First-principles data

A neutral Pb-on-S antisite in MgPbSSe [#10] (vs. pure elements, 32 atoms/cell) was studied in PBEsol, where its E_form equals 3.66 eV.
Within r2SCAN, a neutral vacancy on the Cs sublattice in CsB3H3 [#225] (vs. pure elements, 28 atoms/cell) is found to have an E_form of 4.50 eV.
Within PBEsol, a neutral S vacancy (next to 1 Sr and 3 Y) in SrCaY4S8 [R3m] (28-atom cell, from the pure elements) is found to have an E_form of 4.69 eV.
A neutral Ni vacancy (next to 4 Ga and 8 Ni) in FeNi6Ga [P4/mmm] (32-atom cell, from the pure elements) was studied in r2SCAN, where its E_form equals 1.32 eV.
A neutral vacancy on the Ge sublattice (next to 1 Si and 3 Sn) in GeSiCSn [#6] (vs. pure elements, 32 atoms/cell) was studied in PET-OMAD-S (machine-learned potential), where its E_form equals -0.01 eV.
Within HSE06, a neutral vacancy on the Gd sublattice (site 3 of 4) in Ba3Gd4O9 [#146] (vs. pure elements, 32 atoms/cell) (remark: doubtful: it includes the strain energy of another functional's geometry) is found to have an E_form of 13.52 eV.
A neutral vacancy on the Se sublattice in MoSSe [#51] (vs. pure elements, 24 atoms/cell) was studied in LDA (remark: doubtful: it includes the strain energy of another functional's geometry), where its E_form equals 3.23 eV.
Within MACE-MPA-0 (machine-learned potential), a neutral Al-on-W antisite in WFe4Al [#216] (vs. pure elements, 24 atoms/cell) is found to have an E_form of -0.19 eV.
A neutral vacancy on the In sublattice (site 4 of 5) in In5AlAs2Sb4 [#6] (vs. pure elements, 24 atoms/cell) was studied in PBEsol (remark: doubtful), where its E_form equals 2.78 eV.
A neutral Pt-on-Mn antisite in Mn2PtNi5 [#55] (vs. pure elements, 32 atoms/cell) was studied in r2SCAN, where its E_form equals 0.93 eV.
The neutral Rb self-interstitial in Rb2NiBr4Cl2 [#139] (vs. pure elements, 36 atoms/cell) was studied in SOGGA (remark: doubtful: it includes the strain energy of another functional's geometry), where its E_form equals -2.41 eV.
Within r2SCAN, a neutral Hf-on-Ru antisite in Hf2MoRu [P4/mmm] (32-atom cell, from the pure elements) is found to have an E_form of 2.46 eV.
Within PBEsol+D3, a neutral Se-on-S antisite in Sr3SSe2 [#71] (vs. pure elements, 30 atoms/cell) (remark: doubtful: it includes the strain energy of another functional's geometry) is found to have an E_form of 0.23 eV.
Within PBEsol+D3, a neutral vacancy on the As sublattice in InAsO4 [#63] (vs. pure elements, 36 atoms/cell) (remark: doubtful: it includes the strain energy of another functional's geometry) is found to have an E_form of 6.59 eV.
Within HSE06, a neutral Ti-on-Pd antisite (site 2 of 4) in YTi2Pd9 [#123] (vs. pure elements, 24 atoms/cell) (remark: doubtful: it includes the strain energy of another functional's geometry) is found to have an E_form of 1.36 eV.
Within TM, a neutral Mo-on-W antisite (site 3 of 3) in TaW5Mo4 [P4/mmm] (40-atom cell, from the pure elements) (remark: doubtful: it includes the strain energy of another functional's geometry) is found to have an E_form of 0.03 eV.
A neutral vacancy on the Ti sublattice (4-fold site) in Ti4GaC2 [#63] (vs. pure elements, 42 atoms/cell) was studied in PBEsol, where its E_form equals 6.72 eV.
A neutral vacancy on the Ir sublattice (site 2 of 3) in La4Ir3Cu [#25] (vs. pure elements, 32 atoms/cell) was studied in r2SCAN+D3(BJ)-ATM (remark: doubtful: it includes the strain energy of another functional's geometry), where its E_form equals 1.17 eV.
Neutral B in an interstitial position in TaNiP [#62] (vs. pure elements, 24 atoms/cell) was studied in SOGGA (remark: doubtful: it includes the strain energy of another functional's geometry), where its E_form equals 3.00 eV.
A neutral Sb-on-In antisite (next to 1 As and 3 Sb) in In4P2AsSb [#156] (vs. pure elements, 32 atoms/cell) was studied in WC (remark: doubtful: it includes the strain energy of another functional's geometry), where its E_form equals 1.22 eV.
Within r2SCAN+D4, a neutral Ga-on-Al antisite (site 2 of 2) in ordered Ga0.4Al0.6P [#119] (vs. pure elements, 50 atoms/cell) is found to have an E_form of 0.43 eV.
Within r2SCAN, a neutral vacancy on the Te sublattice (site 2 of 8) in Bi4Sb2SeTe8 [#156] (vs. pure elements, 45 atoms/cell) (remark: doubtful: it includes the strain energy of another functional's geometry) is found to have an E_form of 1.68 eV.
Within PBEsol, a neutral Fe-on-Si antisite (next to 1 Fe, 6 Mn and 6 Si) in Mn3FeSi4 [#146] (vs. pure elements, 32 atoms/cell) (remark: doubtful) is found to have an E_form of 1.46 eV.
Within HSE06, a neutral Te vacancy (next to 3 Hg and 1 Zn) in HgZn3STe3 [P3m1] (32-atom cell, from the pure elements) (remark: doubtful: it includes the strain energy of another functional's geometry) is found to have an E_form of 1.22 eV.
A neutral Au-on-Pd antisite (site 1 of 6) in Pd15AuIn4 [#123] (vs. pure elements, 40 atoms/cell) was studied in PET-OMat-S (machine-learned potential), where its E_form equals -0.12 eV.
Within SevenNet-0 (machine-learned potential), a neutral vacancy on the Se sublattice in ZnIn2Se4 [#111] (vs. pure elements, 28 atoms/cell) is found to have an E_form of 1.89 eV.
Neutral H in an interstitial position in La2TiIr4Ge3 [#115] (vs. pure elements, 30 atoms/cell) was studied in r2SCAN, where its E_form equals -0.19 eV.
A neutral La-on-Au antisite in LaAuIn5 [#123] (vs. pure elements, 28 atoms/cell) was studied in PBEsol, where its E_form equals 2.79 eV.
Within PBEsol, the neutral Ga self-interstitial in BaAuZn2Ga [#107] (vs. pure elements, 25 atoms/cell) is found to have an E_form of 0.86 eV.
Within PET-OMat-S (machine-learned potential), a neutral vacancy on the Cu sublattice (next to 4 Cu, 1 Ni and 7 Pt) in Pt5NiCu6 [#71] (vs. pure elements, 36 atoms/cell) is found to have an E_form of 1.36 eV.
A neutral vacancy on the Ti sublattice (site 2 of 6) in Ti6PtNiSi8 [#6] (vs. pure elements, 32 atoms/cell) was studied in PBEsol, where its E_form equals 2.91 eV.
A neutral vacancy on the Cl sublattice (site 3 of 3) in TiCl3 [#15] (supercell size: 32 atoms, chemical potential limit: Ti-rich) was studied in r2SCAN+D3(BJ)-ATM, where its E_form equals 0.64 eV.